{"compound": "Au10Ga2Al33N35", "space_group": "P3m1", "system": "(0001) surface", "method": "DFT-r2SCAN", "surface energy γ [J m-2]": 0.75}
{"compound": "rock-salt SnP(100)", "method": "DFT-r2SCAN", "surface energy γ [J m-2]": 0.47}